| crystal | space group | case | method | remark | result | experiment |
|---|---|---|---|---|---|---|
| TiSi2 | Fddd | (113) surface, outer planes as cut: Ti/Si/Si/Si at depths of 0.0/0.2/0.8/1.0 Å, axes: 4.8 × 8.3 × 8.5 Å | optB88-vdW//rev-vdW-DF2 | not checked against measurements | work function 3.93 eV | TiSi2 (Fddd): work function 4 eV (approximate mid-value of reported values) |
| h-BN-like Ga0.75Sc0.25N with 12.5% Gd substitution on the cation sublattice, layers constrained to be planar | - | zero stress, one Ga30Sc12Gd6N48 special quasirandom structure (SQS) | r2SCAN+rVV10 | - | average QTAIM atomic charge of Ga 1.64 e; average QTAIM atomic charge of Gd 1.88 e; average QTAIM atomic charge of Sc 1.90 e; average QTAIM atomic charge of N -1.74 e | - |
| gas-phase reaction Al(hfac)(CH3)2 → Al(CF2C(O)CHC(CF3)O)(CH3) + CH3F | - | hfac: hexafluoroacetylacetonate | ωB97M(2)//PBE0-D3(BJ) | not checked against measurements | heat of reaction, ΔH, at 298 K 144.0 kJ/mol | - |
| a-TiO2 slab with 4.1 surface OH per nm² | - | reaction MoCl5 → MoCl4* + Cl* at a full inhibitor layer of aniline (bound by aniline + OH* → C6H6N* + H2O; 2.7 per nm²), simulation cell cross-section 1.46 nm² | r2SCAN+rVV10 | not checked against measurements; one patch of a glass that a learned potential made | ETS relative to the separated reactants -1.06 eV; transition-state destabilization by the inhibitor (positive if raised), inhibited minus uninhibited surface at their respective best sites 0.35 eV; reaction energy from the separated reactants to the adsorbed products -1.99 eV | - |
| S/Ni(100) with 1.0 S atoms nm⁻² adsorbed on the originally clean surface | - | reaction S(g) → S(surface), 0.96 nm^2 surface supercell | RPBE//r2SCAN+rVV10 | r2SCAN+rVV10 missed its lab check | coverage-averaged reaction energy, 0 → this coverage -5.39 eV | - |
| gas-phase reaction HCl + Si(NH2)(OSiH3)3 → NH3 + SiCl(OSiH3)3 | - | second reactant: a molecular model of an amino group on oxide; surface modeled: silicon oxynitride | r2SCAN-D4//ωB97X-D3(BJ) | not checked against measurements | reaction enthalpy ΔHr (298 K) -31.8 kJ/mol | - |
| C1 Si1 | P6_3mc | As substituting for Si at the C-core basal-plane 90° Shockley partial, 4H polytype, Burgers vector 1/3⟨1-100⟩, line along ⟨11-20⟩, glide plane (0001), core structure: glide set, with the double-period reconstruction, one defect per 12.3 Å of line | r2SCAN meta-GGA | this method missed its lab check in Si | defect–dislocation binding energy at EF = EV + 0.48 eV, positive for attraction 0.29 eV; defect–dislocation binding energy at EF = EV + 2.4 eV, positive for attraction 1.20 eV | - |
| α-quartz SiO2 | P3221 | Pd on Si's site, with the pure elements as reservoirs | HSE06 hybrid DFT | a hybrid suits this metal reservoir poorly; not checked against measurements | formation energy at the VBM for charge state -3 27.15 eV; formation energy at the VBM for charge state -4 34.71 eV | - |
| a-In-Zn-O (In:Zn = 1:3) containing an H_i defect | - | realization no. 4 of the 153-atom cell | DD-PBE0 | a learned potential made the glass; the activation energy is too high, to judge by measurements; the highest saddle's energy is only estimated | long-range migration barrier from the lowest-energy site, charge state +1 1.15 eV | - |
| amorphous InGaZnO4 with 6.9 OH per nm² | - | surface O atom (bonded to H and Ga, and to Al of the adsorbate; donating an H bond to O; 0.1 Å above the adsorbate-free surface's top heavy atom) beside intact adsorbed AlMe3, coverage 0.86 per nm² | r2SCAN on r2SCAN+rVV10 geometries | one small patch, and a learned potential made the glass; the surface is metastable, as it has a lower form; at best metastable, as a reacted form is lower | ground-state q_Bader(O) -1.43 e; final-state partial charge on O from Bader analysis, including the charge of the core hole -0.87 e | - |
| an adlayer of TiCp on Al-terminated γ-TiAl(110) | - | 1.83 nm² cell | RPBE//rev-vdW-DF2 | not checked against measurements; the program warned about an electronic state | mean reaction energy per adsorbate for forming the adlayer from Ti(s), CH4(g) and H2(g), at 4.4 nm⁻² 5.99 eV | - |
| Sr-doped monoclinic ZrO2 (P21/c) with Sr on 3.12% of cation sites and charge-compensating vacancies on 1.56% of O sites | - | epitaxially strained to the (001) plane of the polar phase at 0% biaxial strain, in its own lowest-energy orientation, single Zr31SrO63 SQS | HSE06 on r2SCAN+rVV10 geometries | not checked against measurements | energy relative to the polar orthorhombic Pca2_1 film -41.2 meV per formula unit | - |
| the transition state of the gas-phase ligand exchange Nb(CH3)3Cl2 + Si2H6 → NbH(CH3)2Cl2 + CH3SiH2SiH3 | - | singlet path | ωB97X-D3(BJ) | - | forming Si–C bond length 2.27 Å; Mayer bond order (MBO) of the Si–C bond being formed 0.48 | - |
| zinc-blende SiGe | - | v_{Ge}–v_{Si} center, an ordered alloy, charge -3, spin 1/2, about C1 symmetry, nucleus: Ge with 3 Si at 2.42 to 2.45 Å, 3.41 Å from the atom with the most spin | r2SCAN on HSE06 geometries | sensitive to the k-mesh | net unpaired spin inside the atomic Voronoi polyhedron 0.126 electrons | - |
| amorphous mixed oxide of indium, gallium and zinc in the atomic proportions 4:1:1 | - | In atom (bonded to 6 O; 3.70 Å from the defect) at an O vacancy holding one H (charge -1; as H on metal; the missing O was bonded to 1 In and 2 Ga; nearest metals Zn at 1.7 Å, In at 1.8 Å, In at 2.3 Å, In at 2.4 Å and Ga at 3.5 Å) | HSE06 on r2SCAN geometries | such values missed their lab check, which had only other elements; a learned potential made the glass; metals trap two of the electrons, and in HSE06 such forms are almost never as stable as charge +1 | ¹¹⁵In NQCC (C_Q) -171 MHz | - |
| clean W(110) surface | - | reaction Mo(NtBu)2(NMe2)2 → Mo(NtBu)2(NMe2)* + NMe2* (Mo(NtBu)2(NMe2)2 = bis(tert-butylimido)bis(dimethylamido)molybdenum) at a full inhibitor layer of 3-hexyne (bound by hexyne → C6H9* + ½ H2; 3.4 per nm²), less one molecule per cell,, simulation cell cross-section 1.48 nm² | r2SCAN+rVV10 | not checked against measurements; a product has no bond to the surface, and might desorb; other bonds change too; the inhibitors move aside, over an unknown barrier | reaction energy from the separated reactants to the adsorbed products -0.11 eV | - |